Simulation summary

With RPBE//rev-vdW-DF2, we obtain for CH2CHCH2 adsorbed on Ni-terminated δ-Ni2Si(100) (axes b < a < c) precovered with 1.9 Cl per nm² (1.05 nm² cell) (remark: the same calculation in rev-vdW-DF2 missed its lab check on clean surfaces) a formation energy ΔE$_f$ with respect to gaseous CH$_4$ and H$_2$ of 3.04 eV and a shift in adsorption energy vs. the clean surface (positive if weaker) of 0.11 eV.
With HSE06 on r2SCAN+rVV10 geometries, we obtain for La-doped m-ZrO$_2$ (P21/c), 6.25 cat% La, with 1.56% compensating O vacancies (coherent with the (111) plane of the polar phase at +2% biaxial strain, in its own most stable orientation, one SQS supercell (Zr$_{30}$La$_2$O$_{63}$)) (remark: not checked against measurements) a highest occupied state relative to that of the polar Pca2_1 film (anion alignment) of -0.10 eV and an anion-aligned conduction band edge, with the polar Pca21 film's conduction band edge as zero of -0.02 eV.
Calculations on Mg on Si's site next to interstitial K in α-quartz SiO2 (space group P3221) (charge 0, spin 1/2, about C1 symmetry, nucleus: Mg with 4 O at 1.82 to 2.03 Å, part of the defect, 1.88 Å from the atom with the most spin) with HSE06 (remark: HSE06, which gave the structure, may spread the hole too far; the isotropic part lacks core polarization) yield a ²⁵Mg isotropic hyperfine coupling constant of 3.92 MHz and an anisotropic ²⁵Mg hyperfine coupling constant b (A∥ = a + 2b) of -0.24 MHz.
With r2SCAN+rVV10 with HSE06 band edges, we obtain for a rhodium substitutional on zinc (Rh$_{Zn}$) in cubic ZnTe (remark: spin-orbit coupling matters here, and is left out; less sure for a partly filled d or f shell) a (+/0) donor level above the valence band of 0.35 eV, a (+/0) donor level below the conduction band of 1.97 eV, a (0/−) acceptor level above the valence band of 1.24 eV and a (0/−) acceptor level below the conduction band of 1.08 eV.
Calculations on Al on Ga's site next to Sn on Ga's site in wurtzite GaN (space group P63mc) (charge +1) with r2SCAN (remark: such values missed their lab check, which had only other elements) yield a mean initial-state Ga 2p binding energy shift of 3 atoms at 2.8 Å from the defect centre, relative to the pristine crystal of 0.47 eV, a mean initial-state Ga 2p binding energy shift of 2 atoms at 3.5 Å from the defect centre, relative to the pristine crystal of 0.32 eV, a mean initial-state Ga 2p binding energy shift of 4 atoms at 4.2 Å from the defect centre, relative to the pristine crystal of 0.29 eV and an initial-state Ga 2p core-level shift ΔE$_B$ with respect to the perfect crystal for the atom at 4.7 Å from the defect centre of 0.25 eV.
Calculations on gas-phase ligand exchange between GaH$_2$(CH$_3$) and SiH$_4$ to form GaH$_3$ and SiH$_3$CH$_3$ with CCSD(T)//ωB97X-D3(BJ) (remark: not checked against measurements) yield a Δ$_r$H(298 K) of -3.2 kJ mol⁻¹.
With HSE06 on r2SCAN geometries, we obtain for substitutional Al on the In site at the P-core 90° Shockley partial in cubic InP (space group F-43m) (Burgers vector 1/6⟨112⟩, line along ⟨110⟩, glide plane (111), core structure: glide set, with the double-period reconstruction, one defect per 16.7 Å of line) (remark: the same calculation in r2SCAN missed its lab check in Si) a defect–dislocation binding energy for q = 0, positive for attraction of 0.20 eV.
With HISS, we obtain for substitutional technetium (Tc$_{Ge}$) in diamond-cubic Ge (total spin moment of 1 μB in the 0 charge state and 0 μB in the -1 charge state) (remark: from an extrapolated curve; such barriers missed their lab check, and real ones can be far lower) a ΔE$_b$ for hole capture, q = -1 (classical, from potential energy curves along the configuration coordinate) of 0.32 eV.
Calculations on Ir(cyclo[C(CH2)CHCHCHCH])(chd) adsorbed on Ir(100) (chd: 1,3-cyclohexadiene) with rev-vdW-DF2 (remark: an adsorbate's ring lies on the surface, and has nearly left its metal) yield a shortest Ir-Ir bond length at the adsorbate/surface interface of 2.52 Å, a shortest adsorbate-to-substrate C–Ir bond distance of 2.13 Å, a longest Ir-C bond length in the adsorbate of 2.19 Å and a d$_{max}$(C-C) within the adsorbate of 1.53 Å.
Calculations on interstitial H in amorphous Al-Sn-Zn-O with an Al:Sn:Zn atomic ratio of 1:2:4 (mean value over the sites) with HISS + transition-state theory with r2SCAN prefactors (remark: a learned potential made the glass; not checked against measurements; a larger cell would probably lower r2SCAN's barrier at some sites) yield a log10 of the hop rate (s⁻¹) for the lowest-barrier jump of metal-bound H to form a hydroxyl, charge state -1, 100 °C of -1.1, a log10 of the hop rate (s⁻¹) for the lowest-barrier jump of metal-bound H to form a hydroxyl, charge state -1, 250 °C of 2.9 and a log10 of the hop rate (s⁻¹) for the lowest-barrier jump of metal-bound H to form a hydroxyl, charge state -1, 400 °C of 5.2.
Calculations on bromine diffusing interstitially in cubic Ni (space group Fm-3m) (ferromagnetic state, at 1 bar HBr and 1 bar H$_2$, dilute-solution approximation, ignoring compound formation) with PBEsol + harmonic transition-state theory on rescaled RPBE geometries and vibrations (remark: not checked against measurements; the small cell strains the interstitial, raising its energy; the small cell strains the saddle, raising its energy) yield a common logarithm of the permeability coefficient in atoms per metre per second at 100 °C of -81.3, a common logarithm of the permeability coefficient in atoms per metre per second at 400 °C of -37.5 and a common logarithm of the permeability coefficient in atoms per metre per second at 800 °C of -17.1.
Calculations on Be on Ga's site next to Ca on Ga's site in beta-Ga2O3 (space group C2/m) (charge -1, at a 4-fold site of Ga and a 6-fold site of Ga, C1 symmetry) with HSE06 at r2SCAN's lattice yield a mean separation of the defect's beryllium atom from 4 neighbouring oxygen atoms of 1.665 Å.
Calculations on an O atom (neighbours Ga at 1.84 Å (which has 4 O), Zn at 1.98 Å (4 O), Zn at 1.99 Å (4 O), In at 2.28 Å (6 O)) in InGaZnO$_4$ (amorphous, low density, 5.53 g/cm³) (quenched sample no. 8, free of defects, convolved with a 1 eV broadening function, energies calibrated on the observed peak of ZnO) with LAK with a full core hole on r2SCAN geometries (remark: such values missed their lab check; a learned potential made the glass) yield a leading-edge position of the O K-edge XAS at σ$_{abs}$ = 0.25 Mb of 532.29 eV, an O K-edge XAS centroid (528–548 eV) of 538.53 eV, an O K-edge XANES peak energy (peak 1 of 3) of 534.4 eV, an energy of the 2nd of 3 maxima in the oxygen K-edge X-ray absorption spectrum of 538.4 eV and an O K-edge absorption peak energy (3rd of 3 peaks) of 543.8 eV.
Calculations on the ligand transfer F* + AlCl(CH3)2 → Cl* + AlF(CH3)2, which hands Cl to a top Al atom (originally bonded to 5 F) on 5-fold site of α-AlF$_3$(01-12) (A = 1.92 nm² per surface cell) with r2SCAN+rVV10 (remark: the ligand ends on another atom) yield a zero-point energy correction to the reaction energy, from separated reactants to separated products of -0.01 eV.
With r2SCAN, we obtain for vanadium at the coincidence-lattice interface of molybdenum (110) with the titanium-terminated (111) face of TiN (interfacial solute density of one atom per 0.98 nm², 14:13 surface cells in coincidence at 0.8°, TiN side strained by 0.2% and -2.7%) (remark: this method missed its lab check; an idealized interface, with no sites tried inside the TiN) a Δ(2γ_int) per solute atom in the Rice-Wang model, solute on the TiN fracture surface (negative = embrittling) of 1.08 eV and a change in interfacial work of separation ΔW$_{sep}$ per area, solute on the TiN side after fracture of 0.18 J/m².
Calculations on a Hf atom (in Cl2HHfO; bonded to O and 2 Cl, and to 3 O of the surface) of the adsorbed product of the step O-HfCl3* + H2O → O-HfCl2(OH)* + HCl (earlier: HfCl4 binds at O-H and loses Cl as HCl) on hydroxylated monoclinic HfO$_2$(001) surface (7.6 bridging OH/nm²) (adsorption density 0.95 nm⁻²) with PBEsol ΔSCF on r2SCAN+rVV10 geometries (remark: its lab check passed, but had no case like this; its calibration, in a metal, may not carry over; the product may have lower forms; less sure for a transition metal in a compound) yield a binding energy E$_b$ of the hafnium 4f7/2 level with respect to the vacuum level of the surface without adsorbates (calibrated to one measured line) of 21.46 eV.
Calculations on the band of the antisymmetric N-H stretch of NH2 bonded to Hf (the higher in wavenumber of 2 such; one mode per cell) at the reacting site after the step N-H* + N-Hf(NH2)3* → (N)2Hf(NH2)2* + NH3 (earlier: HfCl4 binds at N-H and loses Cl as HCl, then NH3 replaces the grafted group's Cl with NH2, releasing HCl (three times)) on β-Si3N4(0001) with 6.0 NH2 and 6.0 NH per nm² (1.5 nm² cell) with PBEsol (remark: the product may have lower forms) yield a mean length of the bonds involved in the stretch of 1.021 Å.
With r2SCAN + transition-state theory with a kT/h prefactor, we obtain for a Si dangling bond (backed by three Si, a centre of the Pb family) near the interface of SiO$_2$ on Si$_{0.75}$Ge$_{0.25}$(110) pseudomorphic to Si (0.9 Å into the Si0.75Ge0.25 from interface 1, total charge 0, reaction: Si-H + H′2 → Si-H′ + HH′) (remark: one path at one site in one model; the same calculation in HSE06 missed its lab check) a log10 k$_f$ (k$_f$ in s⁻¹, ZPE-corrected) at 125 °C of -20.0, a log10 k$_f$ (k$_f$ in s⁻¹, ZPE-corrected) at 400 °C of -6.3, a log10 of the ZPE-corrected reverse rate constant in s⁻¹ at 125 °C of -19.6 and a log10 of the ZPE-corrected reverse rate constant in s⁻¹ at 400 °C of -6.1.
Calculations on an ordered monolayer of the amine C18H39N (R-NH2 → RNH2*, R = octadecyl) on Al(111) (clean surface) (3.63 molecules/nm², 1 per cell) with optB88-vdW on rev-vdW-DF2 geometries (remark: not checked against measurements; noisy by about 0.05 eV) yield a substrate work function before coating of 4.22 eV.
With r2SCAN, we obtain for V_O with 2 added F near the a-HfO$_2$/a-In$_3$GaZn$_2$O$_8$ interface (0.5 Å into the a-In$_3$GaZn$_2$O$_8$ from interface 2) (remark: one site in one model; the defect moves or rebonds away from this site; a lower structure may be missing; not checked against measurements) a binding energy, positive = bound, referenced to 2 separate F interstitial atoms 5.4 Å into the amorphous In$_3$GaZn$_2$O$_8$, at E$_F$ = E$_V$(a-In$_3$GaZn$_2$O$_8$) of 2.46 eV.
Calculations on the reaction Si-C + CH3OH → Si-OCH3 + H-C of one molecule with one Si-C bond in hydrogen-free silicon oxycarbide glass with 9 atomic percent carbon (simulated as Si$_{42}$C$_{10}$O$_{64}$) (at one 2.05 Å bond picked for a low transition state, with the attacked Si bonded to 2 O and 2 C, and the leaving C to 4 Si at angles of 100°, 101° and 113° to the bond, with the molecule beside it, before it reacts) with r2SCAN+rVV10 (remark: the glass is a bond-switching model) yield a Si(attacked)–C(leaving) distance of 2.05 Å, a distance between the attacked Si and the O of the molecule of 5.59 Å, an O(molecule)–H(transferred) distance of 0.97 Å and a C(leaving)–H(transferred) distance of 6.97 Å.
With DD-PBE0 + transition-state theory with r2SCAN prefactors, we obtain for H interstitial in amorphous Sn-Zn-O (Sn:Zn = 1:1) (155-atom model no. 4) (remark: a learned potential made the glass; the activation energy is too high, to judge by measurements on In-Ga-Zn oxides) an activation energy of diffusion for the defect in the +1 charge state, 100–400 °C of 1.19 eV and a common logarithm of the pre-exponential diffusion constant D₀ in cm² s⁻¹, charge state +1, 100 to 400 °C of -1.9.
Calculations on the reaction C(CH3)3* → H* + CH2C(CH3)2(g) (β-hydride elimination; the group's β H atom goes to a surface Sb atom that is bonded to its site) at two bonded surface atoms (Al-C(CH3)3 and bare Sb) on AlSb (110) surface, otherwise clean (lateral cell area of 1.61 nm²) with rev-vdW-DF2//r2SCAN+rVV10 (remark: not checked against measurements; a lower path may exist) yield an E$_{act}$ of 1.79 eV and a reverse activation energy from the adsorbed products of 0.48 eV.
Calculations on gaseous MgCp(vinyl) (name: (cyclopentadienyl)(vinyl)magnesium) with binary-encounter-Bethe (BEB) theory on Hartree-Fock orbitals with an ωB97M-V threshold (remark: not checked against measurements) yield a ⟨σ$_{ion}$ v⟩ for Maxwellian electrons at kT_e = 2 eV of 8.9e-16 m³/s, a ⟨σ$_{ion}$ v⟩ for Maxwellian electrons at kT_e = 3 eV of 5.8e-15 m³/s, a ⟨σ$_{ion}$ v⟩ for Maxwellian electrons at kT_e = 5 eV of 3.1e-14 m³/s and a ⟨σ$_{ion}$ v⟩ for Maxwellian electrons at kT_e = 10 eV of 1.4e-13 m³/s.
With ωB97M-V/C-PCM//B3LYP-D4, we obtain for OH⁻-mediated Si–O bond scission in aqueous Si(OH)$_3$-OSi(CH$_3$)$_3$ (a molecular model of a silylated oxide or low-dielectric-constant film) (associative pathway, 3 additional explicit waters, etchant concentration 1 mol/L) (remark: this method missed its lab check; the change with temperature is unreliable) a decadic logarithm of the Eyring–Polanyi rate per bond in s⁻¹ at 80 °C with etchant at 1 mol dm⁻³ of 5.1.
With ωB97M-V/SMD//B3LYP-D4 with 12 explicit outer waters, we obtain for the neutral complex [Cr(C$_2$H$_5$O$_7$P$_2$)(H$_2$O)$_4$] in water (octahedral, quartet, ligand bound by 2 phosphoryl O, protonated at alcohol O and phosphoryl O; ligand, in any protonation state: 1-hydroxyethane-1,1-diphosphonate) a sum of IAO charges on the outer-shell water molecules of 0.18 e.
With PBEsol, we obtain for an isolated Mn adatom on Zn(0001) (remark: the same calculation in r2SCAN+rVV10 missed its lab check on metal adatoms; functionals disagree on its spin) an adsorption energy relative to the free atom (negative = bound) of -1.715 eV.
With r2SCAN-D4/SMD//B3LYP-D4 with 12 explicit outer waters, we obtain for the formation of [TaO(C$_7$H$_4$O$_3$)(OH)$_2$(H$_2$O)]⁻ and 2 H$_2$O from [TaO(OH)$_4$(H$_2$O)]⁻ and C$_7$H$_6$O$_3$ in water (ligand, in any protonation state: salicylate) (remark: not checked against measurements, and ωB97M-V/SMD's mean absolute error on binding constants is 2.5 log units) a log K value for the reaction at 25 °C of 9.8.
Calculations on monoclinic P21/c Hf$_{0.5}$Zr$_{0.5}$O$_2$ co-doped with Ga (9.38%) and P (9.38%) on the cation sublattice (stress-free, Hf$_{13}$Zr$_{13}$Ga$_3$P$_3$O$_{64}$ SQS supercell, one configuration) with HSE06 (remark: not checked against measurements) yield a mean high-frequency relative permittivity of 4.13.
With PBEsol, we obtain for hexagonal Co (space group P6$_3$/mmc) ([0001] tensile deformation with full transverse and shear relaxation) (remark: past the first instability in PBEsol) a strain energy at 12.5% tensile strain of 154.2 meV per atom, a strain energy at 15% tensile strain of 209.1 meV per atom, a strain energy at 17.5% tensile strain of 267.6 meV per atom, a strain energy at 20% tensile strain of 328.4 meV per atom, a strain energy at 22.5% tensile strain of 390.4 meV per atom and a strain energy at 25% tensile strain of 452.7 meV per atom.
Calculations on CH3CHI adsorbed on Ru(0001) precovered with 2.9 CH2CHCH2 per nm² (1.02 nm² cell) with rev-vdW-DF2 (remark: an adsorbed state may be short-lived) yield a total net Bader charge summed over the adsorbate atoms of -0.29 e, a Δφ on adsorption of -0.14 eV and a highest harmonic wavenumber of the adsorbate of 3013 cm-1.
Calculations on the reactant complex of the gas-phase oxidative addition TaHCp2 + N2H4 → TaH(NH2)2Cp2 (triplet) with ωB97X-D3(BJ) yield an internuclear distance R(N-N) of the bond that undergoes scission of 1.43 Å, a Mayer BO for the N-N bond that undergoes cleavage of 1.11, a Ta–N distance for the shorter bond formed in the reaction of 3.80 Å, a Mayer bond order (MBO) of the shorter Ta–N bond made in the reaction of 0.04, a bond distance d_Ta–N of the longer bond created by the reaction of 3.97 Å and a Mayer bond order (MBO) of the longer Ta–N bond made in the reaction of 0.00.